LAK on r2SCAN geometries gives a Zn atom (bonded to 4 O at 1.91 to 2.11 Å) in amorphous ternary oxide containing gallium and zinc in a mole ratio of 1 to 5 (quenched sample no. 7, free of defects) (remark: such values missed their lab check; a learned potential made the glass) a quadrupole coupling C_Q of ⁶⁷Zn of 39.7 MHz. LAK on r2SCAN geometries gives a Zn atom (bonded to 5 O at 2.00 to 2.16 Å) in amorphous ternary oxide containing indium and zinc in a mole ratio of 1 to 5 (quenched sample no. 3, free of defects) (remark: such values missed their lab check; a learned potential made the glass) a quadrupole coupling C_Q of ⁶⁷Zn of 19.5 MHz.